Simulation summary

Crystal	Symmetry	System	Method	Remark	Result
Ca3Pd2Ga3Ge	P-62m	(10-10) surface, 6.3 Å film	r²SCAN	-	density of states within about 0.2 eV of the Fermi energy 0.333 states/eV per atom
Hf2 Se4 Te2 Ti1	#8	-	r2SCAN+D3(BJ)	-	density of states within about 0.2 eV of the Fermi energy 0.203 states/eV per atom
As1 S2 Sc3	#164	(10-10) facet, 12.9 Å film	r2SCAN+SOC	-	density of states within about 0.2 eV of the Fermi energy 0.446 states/eV per atom
PdIn2	Fddd	(010) surface, 7.4 Å film	HSE	-	density of states within about 0.2 eV of the Fermi energy 0.339 states/eV per atom
Ga1 Mn1 Ni2	#139	(100) facet, 5.6 Å film	MS0	-	density of states within about 0.2 eV of the Fermi energy 0.609 states/eV per atom; spin polarization around the Fermi energy -21.73 %; maximum site-projected spin moment 4.126 μ_B
In2 Ir1 La1	#63	(001) facet, 8.1 Å film	r2SCAN-L	-	density of states within about 0.2 eV of the Fermi energy 0.746 states/eV per atom
Ge1 Ru1 Sc2 Si1	#12	-	HISS	-	density of states within about 0.2 eV of the Fermi energy 0.322 states/eV per atom
Fe1 Ga1 Sc4	-	thin (010)-oriented layer, about 12 Å thick (on the ordered crystal's own axes), with Mg for the outermost Sc	r²SCAN	-	density of states within about 0.2 eV of the Fermi energy 0.975 states/eV per atom
Ni1 S4 V2	#12	(001) facet, 10.4 Å film	GGA-PBEsol	-	density of states within about 0.2 eV of the Fermi energy 0.832 states/eV per atom
Co1 Cu2 Zr1	#139	(100) facet, 7.2 Å film	GGA-PBEsol	-	density of states within about 0.2 eV of the Fermi energy 0.758 states/eV per atom
Co1 Ge1 Nb1	#62	(001) facet, 14.2 Å film	vdW-DF3-opt2	-	density of states within about 0.2 eV of the Fermi energy 0.843 states/eV per atom
Hf6 Zn7	#166	(10-11) facet, 13.3 Å film	vdW-DF2	-	density of states within about 0.2 eV of the Fermi energy 0.933 states/eV per atom
tin carbide	#166	(11-20) facet, 7.1 Å film	r²SCAN	-	density of states within about 0.2 eV of the Fermi energy 0.158 states/eV per atom
HfGe2	P6222	(0001) surface, 11.6 Å film	GGA-PBEsol	doubtful	density of states within about 0.2 eV of the Fermi energy 0.489 states/eV per atom
Bi1 Sn2 Zn1	#160	-	r²SCAN	-	density of states within about 0.2 eV of the Fermi energy 0.397 states/eV per atom; average electron speed at the Fermi level 9.169 10⁵ m/s
Sc2PdAu	P4/mmm	(110) surface, 4.7 Å film	HISS	-	density of states within about 0.2 eV of the Fermi energy 0.658 states/eV per atom